Calculated properties

When LiNiN [Pmc21] is calculated with r2SCAN, the electrons per atom (filled shells, Ni 3d) is 8.4, the band centre from the valence band top (filled shells, Ni 3d) is -2.07 eV, the electrons per atom (filled shells, N 2p) is 4.4 and the band centre from the valence band top (filled shells, N 2p) is -3.29 eV.